{"compound": "HfO2(-111) (monoclinic, hydroxylated, 2.3 terminal OH nm⁻² + 2.3 bridging OH nm⁻²)", "system": "surface O atom (bonded to 3 Hf, and to Si of the adsorbate; 1.1 Å below the adsorbate-free surface's top heavy atom) beside the adsorbed product of the step O-H* + Si2Cl6 → O-Si(SiCl3)Cl2* + HCl (SiCl3 = trichlorosilyl), at a coverage of 0.76/nm²", "method": "r2SCAN+rVV10", "remark": "the product may have lower forms", "shortest bond length O-Hf [Å]": 2.29, "longest bond length O-Hf [Å]": 2.35, "bond length O-Si (to the adsorbate) [Å]": 1.76}